{"compound": "F on O's site in a stack of monoclinic HfO2(010) between TiN(001) electrodes with 7.5 more O per nm²", "system": "N = 9.4×10¹³ cm⁻², m-HfO2 site coordinated to 3 Hf, 4.5 Å from the electrode's outermost plane at interface 1", "method": "LAK", "remark": "one site in one model; includes a wider rearrangement of the stack; only its sign was checked against measurements", "electron Schottky barrier shift (positive if the effective work function rises) [eV]": -0.31}
{"compound": "N site occupied by Al in a stack of amorphous Ta2O5 between two TiN(001) contacts with an extra 5.2 O per nm²", "system": "interface 1, 1.5 Å from the electrode's outermost plane, site with 5 Ti neighbours, 8.6×10¹³ per cm²", "method": "r²SCAN", "remark": "one site in one model; the defect moves or rebonds away from this site; includes a wider rearrangement of the stack; only its sign was checked against measurements", "electron Schottky barrier shift (positive if the effective work function rises) [eV]": -0.51}
{"compound": "Ti_Si in the a-HfO2/a-SiO2 stack between TiN(001) contacts with 1.7 excess O per nm²", "system": "2.8 Å from the electrode's outer plane at interface 2 (with the amorphous SiO2), at a site bonded to 4 O, 8.6×10¹³ per cm²", "method": "PBEsol", "remark": "one site in one model; only its sign was checked against measurements", "electron Schottky barrier shift (positive if the effective work function rises) [eV]": 0.09}